{"compound": "Ca2HfZrSbP3", "space_group": "Pm", "system": "-0.5% biaxial strain in the (001) plane", "method": "HSE06", "D(E) averaged from about 0.2 eV below to about 0.2 eV above EF [states/eV per atom]": 0.107, "strain energy per atom [meV/atom]": 0.506, "avg. in-plane stress (+ = tension) [GPa]": -0.723}